Computed values

InGaZnO₄ in a low-density amorphous state at 4.75 g/cm³, O atom (neighbours Zn at 1.94 Å (which has 4 O), Zn at 1.94 Å (4 O), Zn at 1.98 Å (4 O), Zn at 2.05 Å (4 O)), defect-free quenched configuration #4, spectral broadening 1 eV, measured ZnO peak used as the energy calibration standard
functional: r2SCAN with a full core hole
remark: not checked against measurements; a learned potential made the glass
peak absorption cross section at the oxygen K edge (1st peak out of 3): 1.01 Mb
maximum cross-section σ_max of O K-edge absorption peak 2 of 3: 0.91 Mb
maximum cross-section of the 3rd of 3 peaks in the O K-edge absorption spectrum: 0.44 Mb

the reaction CH3CH2OH* → CH3CH2O* + H* on Mo(110) precovered with 1.1 PhMe per nm², 1.75 nm² cell
functional: rev-vdW-DF2
remark: this method missed its lab check on clean surfaces' barriers
activation energy from the adsorbed reactant: 0.20 eV
reverse Ea relative to isolated adsorbed products: 1.84 eV

an N vacancy near the interface of Si3N4 on the polar faces of Al0.25Ga0.75N, 1.4 Å into the amorphous Si3N4 from interface 2, the N face, (000-1), of Al0.25Ga0.75N against Si3N4, total charge +1, reaction: the N vacancy + H2 → 2 H on its cations
functional: r2SCAN + transition-state theory with a kT/h prefactor
remark: one path at one site in one model; the bonds that change differ from those named; not checked against measurements
common logarithm of the zero-point-corrected back-reaction rate in s⁻¹ at 125 °C: -0.5
common logarithm of the zero-point-corrected back-reaction rate in s⁻¹ at 400 °C: 5.2

NH₂/NH-terminated β-Si₃N₄(0001) (6.0 NH₂ nm⁻², 6.0 NH nm⁻²), band of the rock of NH2 bonded to Si (mixed with the Si-N stretch of NH2 bonded to Si; motion of the slab's own bonds; the lower in wavenumber of 2 such; one mode per cell) at the reacting site after the step N-H* + HfBr4 → N-HfBr3* + HBr, cell covering 1.5 square nanometres
functional: rev-vdW-DF2
remark: not checked against measurements; the product may have lower forms; less sure, as it couples to atoms that were held
infrared band strength per cell for out-of-plane polarisation: 0.0 km/mol

individual Fe adatom on the (2×1) reconstruction of Si(100) with all dimer atoms singly Cl-terminated
functional: r2SCAN+rVV10
remark: the adatom is metastable, as it's lower once it enters or rearranges the surface; it lies within the top layers, so is no ordinary adatom
nearest-neighbour distance to Si at the preferred adsorption site: 2.17 angstrom
adsorption height at the most stable site, measured from the clean surface's topmost atom: -2.22 angstrom
atoms-in-molecules (AIM) charge at the lowest-energy site: -0.27 e
abs(ms) of the adatom from Hirshfeld partitioning, lowest-energy adsorption site: 1.48 μB

amorphous mixed oxide of indium, gallium and zinc in the atomic proportions 10:1:1, O atom (bonded to 4 In; 3.31 Å from the defect) at interstitial H (charge -1; as a hydroxyl; nearest metals In at 2.4 Å, In at 2.5 Å, In at 2.7 Å, In at 2.9 Å and Ga at 3.2 Å)
functional: LAK on r2SCAN geometries
remark: such values missed their lab check; a learned potential made the glass; it may ionize in a larger cell; metals trap two of the electrons, and in HSE06 such forms are almost never as stable as charge +1; includes a lasting rearrangement of the glass
nuclear quadrupole coupling constant C_Q of ¹⁷O: 3.76 MHz

Al₂O₃ film on the Ge(001) substrate, added F atom (bonded to 1 Al at 1.92 Å and 1 Ge at 2.02 Å with an angle of 126°; 0.4 Å into the amorphous Al2O3 from the interface) at a Ge dangling bond (backed by three Ge) with added F (charge 0; 0.1 Å into the amorphous Al2O3 from the interface) in a stack
functional: r2SCAN ΔSCF on HSE06 geometries
remark: atoms' shifts narrowly missed their lab check; one small model of the interface; includes a wider rearrangement of the stack
Ge-VBM-referenced F 1s binding energy Eb with single-line calibration to experiment: 684.30 eV

(1̄11)-oriented monoclinic HfO₂ after surface hydroxylation (2.3 × 10¹⁴ terminal and 2.3 × 10¹⁴ bridging OH groups/cm²), surface Hf atom (bonded to 6 O, and to Cl of the adsorbate; 1.6 Å below the adsorbate-free surface's top heavy atom; one of 2 alike) beside intact adsorbed AlMeCl2, θ = 0.76 nm⁻²
functional: PBEsol ΔSCF on r2SCAN+rVV10 geometries
remark: its lab check passed, but had no case like this; a bond of the surface opens; less sure for a transition metal in a compound
Hf 4f7/2 binding energy shift relative to the substrate peak: 0.15 eV

pristine β-Ga₂O₃(010), Si atom (bonded to 3 C and N) of intact adsorbed SiMe3(NMe2), θ = 0.73 nm⁻²
functional: r2SCAN ΔSCF on r2SCAN+rVV10 geometries
remark: not checked against measurements; the surface is metastable, as it has a lower form
EB(Si 2p3/2) − EB(Si 2p3/2, Si bonded to N and 3 C in SiMe3(NMe2) gas): 1.07 eV
initial-state effect on the silicon 2p3/2 binding-energy shift with respect to Si bound to N and 3 C in gas-phase DMATMS: 2.04 eV
final-state component of the Si 2p3/2 core-level shift (CLS) vs. Si bonded to N and 3 C in gas-phase Me3SiNMe2: -0.97 eV

OH-terminated m-ZrO₂(1̄11) (4.5 bridging OH nm⁻²), C atom (bonded to 2 C and F, and to Zr of the surface) of intact adsorbed hexafluorobutadiene, θ = 0.75 nm⁻²
functional: HSE06 ΔSCF on r2SCAN+rVV10 geometries
remark: its lab check passed, but had no case like this
C 1s binding energy (referenced to the vacuum level of the adsorbate-free surface, calibrated to one measured line): 290.69 eV

gas-phase proton-transfer reaction Ta(CH₃O)₄(NH₂) + NH₃ → Ta(CH₃O)₃(NH₂)₂ + CH₃OH
functional: PW6B95-D3(BJ)//ωB97X-D3(BJ)
remark: the same calculation in ωB97M-V missed its lab check on transition metals' reaction enthalpies
enthalpy change from reactants to products at 298 K: 51.0 kJ mol⁻¹

alpha-quartz silica [P3₂21], complex of a magnesium atom occupying a silicon lattice site and a sulfur atom occupying an oxygen lattice site, charge +1, spin 1/2, about C1 symmetry, nucleus: Mg with 4 O at 1.84 to 2.16 Å, part of the defect, 3.45 Å from the atom with the most spin
functional: HSE06
remark: this charge is never the stable one; the isotropic part lacks core polarization
²⁵Mg isotropic hyperfine coupling constant: 0.66 MHz
anisotropic ²⁵Mg hyperfine coupling constant b (A∥ = a + 2b): -0.12 MHz

the reaction Al(acac)* → Al* + acac* on Al/Cu-terminated θ-CuAl2(101), acac: acetylacetonate
functional: RPBE//rev-vdW-DF2
remark: DFT didn't follow the whole path
activation energy from the adsorbed reactant: 0.58 eV

amorphous In-Zn oxide (In:Zn = 1:2), O atom (bonded to 4 Zn at 1.92 to 2.00 Å), defect-free, quenched sample 3
functional: r2SCAN
remark: such values missed their lab check; a learned potential made the glass
nuclear quadrupole coupling constant C_Q of ¹⁷O: 0.61 MHz
η (EFG): 0.88

hexagonal lanthanum oxide, zinc atom occupying a lanthanum lattice site, charge +2, spin 3/2, about C3v symmetry, nucleus: O with 5 La at 2.69 to 2.77 Å and 3 O at 2.95 to 3.08 Å, with the most spin, mean of 3 alike
functional: r2SCAN on HSE06 geometries
remark: a lower, rearranged state exists; the ground state is unsure; in a test radical the isotropic part was over 25% off the all-electron value
a_iso(¹⁷O): -28.6 MHz
uniaxial hyperfine constant b of the oxygen-17 nucleus (A∥ = a + 2b): -37.8 MHz

clean Ir(111), gain peak (mostly the bend of CH bonded to two C and Ru) in the infrared difference spectrum (after less before, reacting groups only, field normal to the surface, 20 cm-1 line width) of the step Ru(EtCp)2 → C14H17Ru* + H* (Ru(EtCp)2 dissociates at a C-H bond of an ethyl's CH3), cell covering 1.0 square nanometres
functional: r2SCAN+rVV10
remark: not checked against measurements; the product may have lower forms
increase in IIR per cell, reported as one line of the same peak amplitude: 1.4 km/mol

bare anatase TiO2(101), band of the Mo-O stretch of O bonded to Mo (one mode per cell) at the reacting site after the step MoO2Cl* → MoO2* + Cl* (earlier: MoO2Cl2 dissociates at its bond to Cl), 1.2 nm² cell
functional: r2SCAN+rVV10
remark: such values missed their lab check in r2SCAN+rVV10; the product may have lower forms
ν̃_harm: 1036 1/cm

amorphous mixed oxide of indium, gallium and zinc in the atomic proportions 3:1:1, O atom (bonded to 2 In and 2 Zn; 3.91 Å from the defect) at an O vacancy with one H 2.9 Å away (charge -1; as H on metal; the missing O was bonded to 2 In, 1 Ga and 1 Zn; the metals nearest to the vacant site are In at 1.4 Å, Ga at 1.7 Å, In at 2.5 Å, Zn at 2.5 Å and In at 3.6 Å)
functional: r2SCAN
remark: such values missed their lab check; a learned potential made the glass; metals trap two of the electrons, and in HSE06 such forms are almost never as stable as charge +1
nuclear quadrupole coupling constant C_Q of ¹⁷O: 1.25 MHz
η (EFG): 0.71

SiH₃N(CH₃)₂* → N(CH₃)₂* + SiH₃* on Si/NbSi₂(101̄2) (Si-terminated substrate, 13.7 added Si/nm²), 1.53 nm² of surface per periodic cell
functional: harmonic transition-state theory on RPBE//rev-vdW-DF2
remark: the layer has a lower arrangement that the search missed; the surface itself rearranges
reactive sticking coefficient at 300 °C (log10): -11.4

divanadium nitride [P3̄1m], solute K atoms, element-rich limits at μi = μi(pure element) or where a vacancy formation energy reaches zero, other compounds neglected
functional: r2SCAN
remark: this method missed its lab check
equilibrium activation energy for diffusion by the V vacancy mechanism, relative to its most stable site (V-rich limit): 4.44 eV
activation energy for V-vacancy-mediated diffusion at equilibrium under N-rich conditions, referenced to the most stable site: 2.80 eV

SiH₃SiH₂ on CoSi₂(111), Si termination, precovered with 3.4 (EtCp) per nm², 1.49 nm² of surface per periodic cell
functional: r2SCAN+rVV10//rev-vdW-DF2
remark: the same calculation in rev-vdW-DF2 missed its lab check on clean surfaces; a bond is so stretched that an adsorbate may be little more than its pieces; the layer has a lower arrangement that the search missed; the clean surface was searched harder than the layer; the clean surface's cell may differ in width
change in adsorption energy relative to the clean surface (positive = weaker binding): 1.44 eV

amorphous In-Zn oxide (In:Zn = 5:1), In atom (with a share of the trapped electrons; neighbours O at 2.10, 2.25, 2.25, 2.44 and 2.44 Å; nearest metal In at 2.78 Å; 3.85 Å from the defect) at interstitial H (charge -1; as a hydroxyl; nearest metals In at 2.7 Å, In at 2.7 Å, In at 2.9 Å, In at 3.3 Å and In at 3.3 Å)
functional: r2SCAN
remark: a learned potential made the glass; metals trap two of the electrons, and in HSE06 such forms are almost never as stable as charge +1; includes a lasting rearrangement of the glass
increase in s-electron count within the atomic sphere relative to the same atom without the defect: 0.10

reaction Si(OH)₃-OSi(CH₃)₃ + OH⁻ (aqueous Si–O cleavage, cluster model for silylated oxides or low-k films), 1 M etchant, 3 more waters treated explicitly, associative channel
functional: LC-ωPBE-D3(BJ)/SMD//B3LYP-D4
remark: this method missed its lab check; the change with temperature is unreliable
base-10 logarithm of the per-bond Eyring rate in s⁻¹ at 80 °C and an etchant concentration of 1 mol L⁻¹: 3.5

the aqueous cleavage of the Ge-Ge bond of GeH(OH)2-GeH3 (a cluster model of germanium) by HF2⁻ with NH4⁺, 3 further explicit waters, etchant at 1 mol/L, its parts already together, associative path
functional: ωB97M-V/C-PCM//B3LYP-D4
remark: this method missed its lab check; ωB97M-V's barriers for Ge and SiGe are far above those from measured etch rates
Gibbs energy of activation at 25 °C taken as the largest increase from the reactants or any preceding minimum: 129.9 kJ mol⁻¹
log₁₀(k_TST/s⁻¹) per bond (25 °C, [preassociated etchant] = 1 M): -10.0